DFT results

r²SCAN gives CuMgBeAlS4 (space group Pc) a hole self-trapping energy of 0.10 eV and a depth of the self-trapped hole's level of 0.31 eV.

r²SCAN gives Li2Mg2O3 (space group No. 166) a hole self-trapping energy of 0.48 eV and a depth of the self-trapped hole's level of 1.60 eV.

r²SCAN gives Ge2SiS6 (space group No. 72) (remark: no self-trapped carrier was found) a hole self-trapping energy of 0.00 eV.

r2SCAN+rVV10 gives Cs2Ge2Se5 (space group I-42m) a hole self-trapping energy of 0.04 eV and a depth of the self-trapped hole's level of 0.48 eV.

r²SCAN predicts that CsMgTeBr (space group No. 14) has a hole self-trapping energy of 0.61 eV and a depth of the self-trapped hole's level of 1.58 eV.

r²SCAN predicts that MgBe7Si8N16 (space group No. 1) has a hole self-trapping energy of 0.53 eV and a depth of the self-trapped hole's level of 1.46 eV.

r2SCAN+rVV10 predicts that H3P5O9 (space group No. 2) has a hole self-trapping energy of 0.55 eV and a depth of the self-trapped hole's level of 1.55 eV.

r2SCAN+rVV10 gives sodium orthoantimonate (space group No. 13) a hole self-trapping energy of 1.00 eV and a depth of the self-trapped hole's level of 2.33 eV.

r²SCAN gives LiMgZnAlS4 (space group No. 82) a hole self-trapping energy of 0.22 eV and a depth of the self-trapped hole's level of 1.13 eV.

r²SCAN predicts that Rb2MgZnF6 (space group No. 123) has a hole self-trapping energy of 0.77 eV, a depth of the self-trapped hole's level of 2.36 eV and a hole hopping barrier of 0.33 eV.

r2SCAN+rVV10 gives nitric acid monohydrate (space group No. 146) a hole self-trapping energy of 1.73 eV and a depth of the self-trapped hole's level of 3.72 eV.

r²SCAN predicts that silicon carbide (space group No. 173) (remark: no self-trapped carrier was found) has a hole self-trapping energy of 0.00 eV.